Computed values

Formula, Space group, Method, Result
BaAg8In4, #139, r2SCAN meta-GGA, width of the photon-energy range with hyperbolic dispersion 0.00 eV; average interband contribution to Im(ε) in the 800–2500 nm range 35
MnFeZn4, #123, r2SCAN meta-GGA, rigidity modulus 38.4 GPa; Young's modulus of elasticity 102 GPa; Poisson's ratio 0.33; calculated density 7.60 g cm⁻³; B 97.5 GPa; universal anisotropy factor A_U 3.7
Sc2AsO2, #139, r2SCAN meta-GGA, L* 59; a* 46; b* 10; metric chroma C*_ab 47
Ti3Ga2Al, Cmmm, r2SCAN meta-GGA, L* 75; a* 1; b* 0.00; metric chroma C*_ab 1
Rb3Y3ZrTe8, R-3m, r2SCAN+rVV10, average volume per atom 38.1 A^3/atom
C8H9F8N4NiSb, #129, r2SCAN+rVV10, rigidity modulus 10.2 GPa; Young's modulus of elasticity 28.5 GPa; Poisson's ratio 0.39; calculated density 2.68 g cm⁻³; B 42.8 GPa; universal anisotropy factor A_U 13
CoRh3, #187, r2SCAN meta-GGA, imaginary part of the interband dielectric function at 0.5 eV 146; imaginary part of the interband dielectric function at 0.75 eV 100; imaginary part of the interband dielectric function at 1 eV 75; imaginary part of the interband dielectric function at 1.25 eV 67; imaginary part of the interband dielectric function at 1.5 eV 48; imaginary part of the interband dielectric function at 2 eV 37
LiPrGe, P-62m, r2SCAN meta-GGA, average partial charge on lithium by Bader partitioning 0.85 e; average partial charge on praseodymium by Bader partitioning 1.39 e; average partial charge on germanium by Bader partitioning -2.24 e